{"compound": "Sr3ScTi2O9", "space_group": "P-3m1", "system": "neutral Ti vacancy, 30-atom cell", "method": "r2SCAN", "average displacement of first-nearest-neighbor atoms away from the defect site [Å]": 0.094, "largest displacement magnitude among host-lattice atoms [Å]": 0.240}